r2SCAN run on Th3Ni2B2C3 (space group I4/mmm) finished: volume = 14.4 Å³ per atom
r2SCAN+rVV10 run on Y2Ni2I (space group R-3m) finished: volume = 23.0 Å³ per atom
r2SCAN run on Mg3V5B12 (space group Pmm2) finished: volume = 8.8 Å³ per atom
r2SCAN+rVV10 run on AcAlN2 (space group P21/c) finished: volume = 15.5 Å³ per atom